DFT-r2SCAN run on amorphous In-Ga oxide (In:Ga = 1:1), O atom (bonded to 4 In; 2.85 Å from the defect) at an O vacancy (charge 0; the missing O was bonded to 1 In and 2 Ga; nearest metals Ga at 1.6 Å, In at 1.6 Å, Ga at 2.7 Å, Ga at 3.0 Å and In at 3.2 Å) (remark: not checked against measurements; a learned potential made the glass; with the core hole its sign may differ) finished: initial-state ΔBE(O 1s) vs. the O mean in the defect-free film = 0.18 eV, O 1s binding energy shift without final-state effects, relative to the same atom in the absence of the defect = -0.17 eV
DFT-r2SCAN run on non-crystalline In–Ga–Zn oxide with [In]:[Ga]:[Zn] = 2:1:2, Zn atom (bonded to 4 O; 2.28 Å from the defect) at interstitial H (charge -1; as a hydroxyl; nearest metals Zn at 2.3 Å, Ga at 2.5 Å, Ga at 2.5 Å, Zn at 2.6 Å and Zn at 2.8 Å) (remark: such values missed their lab check; a learned potential made the glass; metals trap two of the electrons, and in HSE06 such forms are almost never as stable as charge +1) finished: C_Q(⁶⁷Zn) = 20.8 MHz, asymmetry ηQ of the quadrupole coupling tensor = 0.37
r2SCAN on r2SCAN+rVV10 geometries run on hydroxylated monoclinic HfO2(-111), with 2.3 terminal OH and 2.3 bridging OH per nm², surface O atom (bonded to 2 H and Hf; donating an H bond to Cl; 0.2 Å above the adsorbate-free surface's top heavy atom) beside intact adsorbed BCl3, coverage 0.76 per nm² (remark: a bond of the surface opens) finished: ground-state q_Bader(O) = -1.30 e, Q_Bader of O (final state, incl. core-hole charge) = -1.05 e
r2SCAN with spin–orbit coupling run on NiPY (P63/mmc, No. 194), at the r2SCAN equilibrium geometry finished: Fermi velocity averaged over the Fermi surface = 4.38 ×10⁵ m/s
r2SCAN-D4//PBE0-D3(BJ) run on gas-phase reaction GeH3(nPr) → GeH3 + nPr finished: bond dissociation enthalpy at 298 K = 286.0 kJ mol⁻¹
r2SCAN-D4//ωB97X-D3(BJ) run on the gas-phase dissociative ionization e⁻ + MgCp → Mg⁺ + Cp + 2 e⁻ (remark: not checked against measurements) finished: thermochemical threshold at 0 K = 9.51 eV
RPBE run on face-centered cubic Ag, interstitial oxygen diffusion, path: the lowest for long-range travel (remark: a doubtful electronic state) finished: migration energy barrier = 0.38 eV
rev-vdW-DF2//r2SCAN+rVV10 run on amorphous SiO2 with 4.1×10¹⁴ OH/cm², reaction [C4H12NSi]* + Ru(acac)2(CO)2 → [C4H12NSi]Ru(acac)2(CO)* + CO (Ru(acac)2(CO)2 = bis(acetylacetonato)dicarbonylruthenium) at a full inhibitor layer of bis(dimethylamino)dimethylsilane (bound by SiMe2(NMe2)2 + H* → SiC4H12N* + C2H7N; 2.1 per nm²), 1.45 nm² surface unit cell (remark: not checked against measurements; one patch of a glass that a learned potential made; the slab has a lower form) finished: energy of the transition state with respect to the separated reactants = 1.58 eV, activation energy from the adsorbed state = 2.32 eV, reaction energy from the separated reactants to the adsorbed products = 0.33 eV, ΔE_rxn (separated reactants → separated products) = 0.50 eV
DFT-PBEsol run on rutile TiO2 with 1 Hf for Ti in 8 formula units, (110) film clamped to the lattice of SnO2, space group P1, the ideal rutile cell's axes a ≤ b (remark: not checked against measurements; functionals give different space groups; for one orientation of the dopants; undoped rutile TiO2 comes out much too soft; includes local shifts around the defects) finished: average a-axis polar displacement of titanium atoms = 0.019 Å, avg. Ti polar shift ∥ b = 0.029 Å, average polar shift of Ti in the c direction = 0.145 Å
ωB97M-V//ωB97X-D3(BJ) run on process SiClBrI2(g) + e⁻ → SiBrI2(g) + Cl⁺(g) + 2e⁻ (remark: not checked against measurements) finished: thermochemical threshold at 0 K = 17.41 eV
RPBE//rev-vdW-DF2 run on CH3O(ads) → HCHO(ads) + H(ads) on CoSi(100) with mixed Co/Si termination (remark: not checked against measurements) finished: reaction energy for separately adsorbed reactants and products = 0.66 eV
scalar-relativistic LDA run on Y + Pt system (two neutral atoms in free space), lowest state found, E(AB) − E(A) − E(B) (remark: not checked against measurements) finished: pair interaction energy at an interatomic distance of 0.35 Å = 10245.8 eV, pair interaction energy at an interatomic distance of 0.4 Å = 7049.3 eV, pair interaction energy at an interatomic distance of 0.45 Å = 4942.7 eV, pair interaction energy at an interatomic distance of 0.5 Å = 3499.1 eV, pair interaction energy at an interatomic distance of 0.6 Å = 1873.8 eV, pair interaction energy at an interatomic distance of 0.7 Å = 1082.5 eV
RPBE//PBE0-D3(BJ) run on gas-phase reaction Al(C2H5)2Br → Al(C2H5)Br + C2H5 (remark: not checked against measurements) finished: heat of reaction, ΔH, at 298 K = 268.2 kJ mol⁻¹
RPA@PBEsol//r2SCAN+rVV10 run on SiMe3(NMe2) adsorbed on TiN(111), with a full layer of O in the places of the next N, and H on one O in three, adsorbed as the whole molecule, 1.08 per square nanometre (remark: not checked against measurements; an idealized termination) finished: Ead (negative values indicate attraction to the surface) = -1.01 eV
ωB97M-V//ωB97X-D3(BJ) run on the gas-phase dissociative electron attachment e⁻ + ZrF(OH) → ZrF⁻ + OH (remark: not checked against measurements; a ground state's spin is unsure) finished: thermochemical threshold at 0 K = 4.61 eV
ωB97M-V//r2SCAN+rVV10 run on amorphous Si3N4 with 4.3 NH2 and 4.3 NH per nm², reaction benzaldehyde → C7H6O* (in which the surface's Si-N bond parts), 1.16 nm² cell (remark: not checked against measurements; its edge-sharing tetrahedra may be unusually reactive; one patch of a glass that a learned potential made; the slab has a lower form) finished: reaction energy from the separated reactants to the adsorbed products, with the surface annealed = -1.54 eV
rev-vdW-DF2//r2SCAN+rVV10 run on N-covered RuAl(110) at a coverage of 4.0 N atoms/nm², starting from the clean surface, reaction 1/2 N2(g) → N(surface), surface unit cell of 1.00 nm² (remark: r2SCAN+rVV10 missed its lab check; r2SCAN+rVV10's magnetism here may be an artefact) finished: average reaction energy from zero to this coverage = -0.78 eV, mean ΔE_rxn from 1.0 nm⁻² up to this coverage = -0.75 eV
HSE06 on r2SCAN geometries run on low-density non-crystalline InGaZnO4 (mass density 5.53 g/cm³), In atom (bonded to 6 O at 2.09 to 2.49 Å), non-defective cell, melt-quench realization 1 (remark: such values missed their lab check, which had only other elements; a learned potential made the glass) finished: quadrupole coupling constant C_Q of ¹¹⁵In = -254 MHz
HISS run on +2 charge state of a peroxide created by self-trapping of holes in a-Ga-Zn-O (Ga-to-Zn ratio of 1 to 5), Fermi level at the conduction band minimum, against the perfect film (remark: a learned potential made the glass; not checked against measurements, and a related check on crystals missed) finished: standard deviation over sites at the top of the valence band of the formation energy (charge +2) = 0.26 eV
DFT-HSE06 run on periclase (MgO), bismuth substitutional on magnesium (BiMg) (remark: spin-orbit coupling matters here, and is left out; the host's gap may be too narrow) finished: E(1+/0) - E_VBM = 5.96 eV, E_CBM - E(1+/0) = 0.58 eV, E(0/1-) - E_VBM = 6.20 eV, E_CBM - E(0/1-) = 0.34 eV
DFT-PBEsol run on Zn solute at the Σ17 (530)[001] symmetrical tilt GB in bcc Mo, 1 solute atom per 0.87 nm² (remark: the same calculation in r2SCAN missed its lab check) finished: segregation energy at the most stable site, relative to a substitutional site in bulk Mo (negative = favorable segregation) = -0.43 eV
B3LYP-D4/C-PCM with 12 explicit outer waters run on [Ag(CN)2]⁻(aq), linear, singlet, ligand bound by 2 C; ligand, in any protonation state: cyanide finished: average Ag–C bond distance to the ligand = 2.064 Å, number of hydrogen bonds donated to outer-sphere water molecules = 0.00, number of hydrogen bonds accepted from outer-sphere water molecules = 4
RPBE//rev-vdW-DF2 run on *(CH3)3CN → *CH3C(CH2)(CH3)N + *H on Al3Ta(110) (Al-terminated) finished: barrier height from the adsorbed reactant to the transition state = 2.02 eV
ωB97M-V/C-PCM//B3LYP-D4 run on silicon nitride wet-etch step in which aqueous H3O⁺ breaks the Si-N bond of the model cluster Si(NHSiH3)2(OH)-NHSiH3 by acid hydrolysis, associative pathway, 3 additional explicit waters, etchant concentration 1 mol/L (remark: this method missed its lab check; the change with temperature is unreliable; ωB97M-V's Si-N barriers are far below those from measured etch rates) finished: log10 k (Eyring, per bond, k in s⁻¹, 80 °C, 1 M etchant) = 4.9, log10 k (Eyring, per bond, k in s⁻¹, 160 °C, 1 M etchant) = 4.6